Computed values

Calculations on an ordered monolayer of the thiol C10H5F17S (R-SH → RS* + ½ H2, R = 1H,1H,2H,2H-perfluorodecyl) on bare Pt(111) (2.5 molecules per nm², 1 per cell) with BEEF-vdW on rev-vdW-DF2 geometries (remark: this kind of calculation missed its lab check; such changes were mostly too negative) yield a change in work function on coating of -0.62 eV. Calculations on an ordered monolayer of the carboxylic acid C7H6O2 (R-COOH → RCOO* + H*, R = phenyl, H* on a surface anion) on bare tetragonal SrTiO3(001), SrO-ended (2.2 molecules per nm², 2 per cell) with BEEF-vdW on rev-vdW-DF2 geometries (remark: this kind of calculation missed its lab check; such changes were mostly too negative) yield a change in work function on coating (the step in the vacuum level, with no band bending) of 1.77 eV. Calculations on an ordered monolayer of the phosphonic acid C12H11O3P (R-PO(OH)2 → RPO3H* + H*, R = biphenyl-4-yl, H* on a surface anion) on clean wz-ZnO(10-10) surface (3.98 molecules per nm², 2 per cell) with rev-vdW-DF2 (remark: this kind of calculation missed its lab check; such changes were mostly too negative; protons moved, so the layer isn't quite the equation's product) yield a change in work function on coating (the step in the vacuum level, with no band bending) of -0.57 eV. Calculations on an ordered monolayer of the thiol C2H6S (R-SH → RS* + ½ H2, R = ethyl) on bare Al(111) surface (4.15 molecules per nm², 2 per cell) with optB88-vdW on rev-vdW-DF2 geometries (remark: this kind of calculation missed its lab check; such changes were mostly too negative; noisy by about 0.05 eV; a thicker slab binds a little more weakly) yield a change in work function on coating of -0.89 eV. Calculations on an ordered monolayer of the thiol C12H23F3S (R-SH → RS* + H*, R = 12,12,12-trifluorododecyl, H* on a surface anion) on unmodified GaN (10-10) surface (4.06 molecules per nm², 2 per cell) with r2SCAN+rVV10 on rev-vdW-DF2 geometries (remark: this kind of calculation missed its lab check; such changes were mostly too negative) yield a change in work function on coating (the step in the vacuum level, with no band bending) of 0.81 eV. Calculations on an ordered monolayer of the carboxylic acid C19H38O2 (R-COOH → RCOO* + ½ H2, R = octadecyl) on bare θ-TaN(0001), ending in Ta (4.48 molecules per nm², 1 per cell) with rev-vdW-DF2 (remark: this kind of calculation missed its lab check; such changes were mostly too negative; a carboxylate has bent over, and binds through its carbon too) yield a change in work function on coating of -2.36 eV.